DFT results

| Compound | System | Theory | Remark | Ba segregation energy relative to the film center, negative if favourable [eV per Ba] |
|---|---|---|---|---|
| a free-standing (101) film of 6 cation layers cut from tetragonal (P42/nmc) ZrO2 | indexed on a 3.6 × 3.6 × 5.2 Å cell, bare, doped with 1 Ba for Zr and 1 O vacancy per 45 Å² cell, dopants in the second cation layer | PBEsol on r²SCAN+rVV10 geometries | the same calculation in r2SCAN+rVV10 missed its lab check; includes the doped film's leaving its phase with the dopants in the middle | -0.459 |